Computed values

Formula  Space group  System  Functional  Remark  Result
N_O defect in a-In-Ga-Zn-O with a cation ratio of In:Ga:Zn = 2:1:2  -  in place of an O atom that was bonded to Zn at 2.03 and 2.08 Å and In at 2.11 and 2.25 Å, Fermi level at the bottom of the conduction band, with 1/2 N2 and 1/2 O2 as references  r2SCAN meta-GGA  a learned potential made the glass; not checked against measurements, and a related check on crystals missed; one site in one model  formation energy at charge -1 4.15 eV
a single Si adatom on bare AlN(10-10)  -  -  transition-state theory on r2SCAN+rVV10  this method missed its lab check on barriers  k_hop per path along the easiest direction (T = 25 °C) 1.5e+11 s⁻¹
aluminium arsenide  F-43m, No. 216  1/2[1-10](111) slip, shuffle set, 3% tensile strain normal to the slip plane, including work against the constant normal stress  PBEsol on r2SCAN geometries  not checked against measurements  unstable stacking-fault energy, relaxed only along the normal 1038 mJ/m²
C-type scandium(III) oxide  -  V_Sc–H_i complex, most stable geometry for each charge state  DD-r2SCAN  not checked against measurements  algebraically smallest eigenvalue of Pij, the elastic dipole tensor, in the -2 charge state with EF at the valence-band edge (positive if the crystal expands) 2.1 eV; median eigenvalue of Pij for q = -2 and EF = Ev (positive = lattice expansion) 7.8 eV; maximum principal elastic dipole, charge -2, EF − E_VBM = 0 (positive for expansion) 8.1 eV
Ru/Si-terminated CsCl-structured RuSi(110) with adsorbed cyclo[C(CH2CH3)(SiI2)CHCHCHCH]  -  -  RPBE//rev-vdW-DF2  the same calculation in rev-vdW-DF2 missed its lab check  ΔEf [CH4(g)/SiH4(g)/HI(g)/H2(g) reference] 6.33 eV
gaseous PtF6  -  10 Pa in a N2 background of 100 Pa  unimolecular rate theory on ωB97M(2)//PBE0-D3(BJ)  the same calculation in ωB97M-V missed its lab check on main-group rates; spin-orbit coupling is treated only roughly  log10 of an upper bound on the total one-step unimolecular decomposition rate in s⁻¹ at 100 °C -9.8; log10 of an upper bound on the total one-step unimolecular decomposition rate in s⁻¹ at 200 °C -4.5; log10 of an upper bound on the total one-step unimolecular decomposition rate in s⁻¹ at 300 °C -1.3; log10 of an upper bound on the total one-step unimolecular decomposition rate in s⁻¹ at 400 °C 0.8; lower bound on the temperature at which the total one-step unimolecular decomposition rate reaches 0.01 s⁻¹ 275 °C
gaseous PtCl2⁺  -  quartet, cation of: platinum dichloride  ωB97X-D3(BJ)  -  Pt–Cl interatomic distance (central atom to ligand) 2.132 Å; Cl–Pt–Cl valence angle 180 °
dissociative electron attachment to gas-phase CF3CH2OH forming CH2OH⁻ and CF3  -  parent molecule: 2,2,2-trifluoroethanol  B2GP-PLYP-D3(BJ)//ωB97X-D3(BJ)  not checked against measurements  minimum energy thermochemically required for the reaction at 0 K 4.28 eV
H at an interstitial site in a-InGaZnO4  -  realization no. 1 of the 168-atom cell, electron chemical potential at the CBM, atomic reference ½H2  HSE06 hybrid DFT  a learned potential made the glass; not checked against measurements; includes a lasting rearrangement of the glass  formation energy E_f at the most favorable site for OH with two neighboring trapped electrons at charge -1 -0.11 eV
gaseous propionic acid (EtCOOH)  -  C atom (bonded to 2 O and C), isolated, in vacuum  HSE06 ΔSCF on r2SCAN+rVV10 geometries  -  binding energy Eb of the carbon 1s level with respect to the vacuum level on a scale anchored to one measured peak 295.20 eV; C 1s chemical shift referenced to the carbon atom bonded to 4 H in the free CH4 molecule 4.36 eV
gas-phase dissociative ionization e⁻ + SiH3(OSiMe3) → SiH3⁺ + OSiMe3 + 2 e⁻  -  -  r2SCAN-D4//ωB97X-D3(BJ)  not checked against measurements  minimum energy thermochemically required for the reaction at 0 K 13.50 eV
planar-constrained hexagonal h-AlN with 8.33% of the cations replaced by B  -  on a wurtzite-phase (0001) template at -1% epitaxial strain, single quasirandom Al44B4N48 supercell  DFT-LDA  the same calculation in HSE06 missed its lab check  theoretical bandgap (counting any defect levels) 3.87 eV